When La$_4$Se$_3$ (space group R$\bar{3}$m, #166) is calculated with HSE06 (remark: doubtful: it includes the strain energy of another functional's geometry), the formation energy is -1.85 eV/atom.

We ran PBEsol on F$_2$Fe$_2$OSe$_2$Sr$_2$ (space group I4/mmm, #139) (non-spin-polarized) and found that its density of states within about 0.2 eV of the Fermi level is 1.115 states/eV per atom and its energy relative to the ferromagnetic start is 545.2 meV per Fe atom.

When ordered GeAs$_{0.5}$P$_{0.5}$ (space group Amm2, #38) is calculated with PBEsol, the formation energy is 0.02 eV/atom.

We ran mBEEF on C$_{10}$H$_8$ClP$_3$ (space group P$\bar{1}$, #2) and found that its hole mass (harmonic mean over directions) is 2.032 m_e.

When CsF$_6$Rb$_2$Ru (space group Fm$\bar{3}$m, #225) is calculated with TPSS (remark: doubtful: the average over energy may be far from the value at the Fermi level itself, and can even change the other way), the density of states within about 0.2 eV of the Fermi level is 0.821 states/eV per atom.

When Al$_5$Cu$_3$ (space group C2/m, #12) is calculated with r2SCAN, the density of states within about 0.2 eV of the Fermi level is 0.309 states/eV per atom.

When C6H6O4 (space group P21) is calculated with rVV10 (remark: doubtful), the hole mass (harmonic mean over directions) is 3.715 m_e.

When BaLaNiO$_6$Sb (space group Cm, #8) (at a pressure of 2 GPa) is calculated with evGW0@r2SCAN, the calculated band gap is 4.56 eV.